{"compound": "gamma-CuBr", "space_group": "F-43m", "system": "+2% biaxial strain in the (111) plane, other dimensions held", "method": "DFT-r2SCAN", "theoretical smallest direct gap [eV]": 0.817, "expt.": "unstrained CuBr (zinc blende, F-43m): band gap = 3.05 eV (298 K)"}
{"compound": "Au2In", "space_group": "P63/mmc", "system": "at 10 GPa", "method": "DFT-r2SCAN", "density of states within about 0.2 eV of the Fermi level [states/eV per atom]": 0.213}